| compound | space group | case | method | remark | electron affinity [eV] |
|---|---|---|---|---|---|
| monoclinic InGaTe3 | P21/c | (001)-oriented surface, 16.6 Å thick layer | r²SCAN | - | 4.31 |
| monoclinic ordered Cd0.5Hg0.5Te | P21/c | ultrathin sheet, 2 layers thick | GAM | - | 4.27 |
| K2CdGeSe4 | - | (100) surface slab, thickness: approx. 8 Å, indexing: ordered cell, substitution: Te for outermost Se | HISS+SOC | - | 3.40 |
| InSb2S4F | - | ultrathin sheet | GGA-PBEsol | - | 4.16 |
| rhombohedral Sn2HfSiO6 | R3 | ultrathin sheet, 2 layers thick | r2SCAN+rVV10 | doubtful | 2.47 |
| BaGaAlTe4 | - | (100) surface slab, with a thickness of about 8 Å, orientation given in the ordered crystal's own axes | TASK | - | 3.12 |
| orthorhombic La2SnO5 | Pbam | (100)-oriented surface, 9.8 Å thick layer | PBEsol+D3 | - | 3.82 |
| monoclinic Cr2MnZnF8 | C2/m | (100)-oriented surface, 10.2 Å thick layer | HSE | not the ground state | 2.77 |
| trigonal CsSrBiBr6 | P312 | (11-20)-oriented surface, 3.8 Å thick layer | r²SCAN | - | 3.82 |
| In3Al2Sb5 | R3m | (11-20) surface, 4.5 Å film | HSE | - | 3.55 |
| rhombohedral ordered In0.25Ga0.75P0.25As0.75 | R3m | (11-20)-oriented surface, 4.0 Å thick layer | SOGGA | - | 3.61 |
| triclinic RbSb2Se4 | P-1 | (110)-oriented surface, 10.6 Å thick layer | r2SCAN+D3(BJ)-ATM | - | 3.12 |
| tetragonal Cu2ZnBr4 | I-42m | (101)-oriented surface, 10.0 Å thick layer | HSE | - | 3.32 |
| monoclinic CuIrS2 | P2/m | (100)-oriented surface, 5.9 Å thick layer | r²SCAN | - | 3.69 |
| monoclinic gold(I) iodide (AuI) | C2/m | ultrathin sheet, 4 layers thick | r2SCAN+D3(BJ) | - | 3.29 |
| monoclinic Sr2ZnO3 | C2/c | (001)-oriented surface, 17.7 Å thick layer | LDA | - | 2.71 |
| orthorhombic scandium(III) telluride (Sc2Te3) | Fddd | (100)-oriented surface, 4.1 Å thick layer | r²SCAN | - | 4.23 |
| SrTlO2Br | P21/m | (001) surface, 16.4 Å film | r²SCAN | - | 3.35 |
| rhombohedral MgCu2Se2 | R-3m | (11-20)-oriented surface, 7.8 Å thick layer | GGA-PBEsol | - | 4.10 |
| monoclinic NbMoS3Se | Cm | ultrathin sheet, 1-layer | LDA | - | 6.02 |
| orthorhombic CaPtH4 | Immm | (100)-oriented surface, 5.8 Å thick layer | GGA-PBEsol | - | 3.54 |
| KCuTe | - | (11-20) surface slab, thickness: approx. 11 Å, indexing: ordered cell, substitution: Na for outermost K | GGA-PBEsol | - | 3.22 |
| monoclinic silver antimony sulfide (AgSbS2) | P2/c | (100)-oriented surface, 9.8 Å thick layer | HSE12 | - | 3.76 |
| ZnSeF | C2 | (100) surface, 17.0 Å film | r2SCAN+D3(BJ)-ATM | - | 4.32 |
| cubic Rb2PtH6 | Fm-3m | (110)-oriented surface, 6.0 Å thick layer | HSE | - | 1.02 |
| tetragonal germanium (Ge) | P43212 | (100)-oriented surface, 5.9 Å layer with hydrogen surface passivation | rMS-RPBEl | - | 3.59 |
| orthorhombic Na2PtTe2 | Cmc21 | (010)-oriented surface, 11.4 Å thick layer | HSE | - | 3.66 |
| CuHg2BS4 | I-4 | (100) surface, 5.4 Å film | HSE | - | 3.15 |
| Si | P21/m | (010) surface, 7.7 Å film, hydrogen-capped | LDA | - | 3.31 |
| orthorhombic aluminum tetraoxycarbide (Al4CO4) | Cmc21 | (110)-oriented surface, 9.6 Å thick layer | HSE06@PBE | - | 3.76 |
| orthorhombic LiSrAs | Pnma | (010)-oriented surface, 11.2 Å thick layer | r²SCAN | - | 1.72 |
| monoclinic ZrTeS4 | P2/m | ultrathin sheet, 4 layers thick | HISS+SOC | - | 4.74 |